First-principles data

Formula; Case; Theory; Internuclear separation of the reacting Ru–O bond in the first reactant [angstrom]; Mayer bond order in reactant 1 of the Ru–O bond involved in the reaction; First reactant's Hirshfeld charge on ruthenium [e]; Length of the boron–hydrogen bond that reacts in the second reactant [angstrom]; B–H Mayer bond order in the second reactant (reacting bond); Hirshfeld charge of the boron atom in the second reactant [e]
gas-phase ligand exchange Ru(acac)2(CO)2 + BH3 → RuH(acac)(CO)2 + BH2OC(CH3)(CHC(CH3)(O)); acac: acetylacetonate; ωB97X-D3(BJ); 2.05; 0.96; 0.45; 1.20; 0.98; 0.18